Calculated properties

Ti<sub>3</sub>Mn (space group Cmcm, orthorhombic); DFT (r2SCAN); Bader volume averaged over Ti sites: 14.7 Å³; Bader volume averaged over Mn sites: 21.7 Å³
La6RuBr10 (space group P-1); r²SCAN+rVV10; Bader volume averaged over La sites: 24.0 Å³; Bader volume averaged over Ru sites: 36.2 Å³; Bader volume averaged over Br sites: 37.5 Å³
YCo<sub>9</sub>Si<sub>2</sub> (space group I4<sub>1</sub>/amd, tetragonal); DFT (r2SCAN); Bader volume averaged over Y sites: 14.0 Å³; Bader volume averaged over Co sites: 12.2 Å³; Bader volume averaged over Si sites: 11.6 Å³
TiFe<sub>2</sub>Pd<sub>9</sub> (space group P4/mmm, tetragonal); DFT (r2SCAN); Bader volume averaged over Ti sites: 9.5 Å³; Bader volume averaged over Fe sites: 10.9 Å³; Bader volume averaged over Pd sites: 15.9 Å³
IrV<sub>2</sub>Se<sub>6</sub> (space group P-1, triclinic); r²SCAN+rVV10; Bader volume averaged over Ir sites: 16.5 Å³; Bader volume averaged over V sites: 9.6 Å³; Bader volume averaged over Se sites: 25.3 Å³
C19H16CrO3Si (space group P-1); r²SCAN+rVV10; Bader volume averaged over Cr sites: 8.9 Å³; Bader volume averaged over H sites: 6.8 Å³; Bader volume averaged over Si sites: 4.4 Å³; Bader volume averaged over C sites: 12.0 Å³; Bader volume averaged over O sites: 19.8 Å³
K<sub>3</sub>Sb<sub>4</sub>O<sub>10</sub>(BO<sub>3</sub>) (space group P-1, triclinic); DFT (r2SCAN); Bader volume averaged over K sites: 20.4 Å³; Bader volume averaged over Sb sites: 9.0 Å³; Bader volume averaged over B sites: 1.5 Å³; Bader volume averaged over O sites: 15.2 Å³
Ca<sub>2</sub>AuGa (space group P2<sub>1</sub>/m, monoclinic); DFT (r2SCAN); Bader volume averaged over Ca sites: 15.7 Å³; Bader volume averaged over Au sites: 38.3 Å³; Bader volume averaged over Ga sites: 34.0 Å³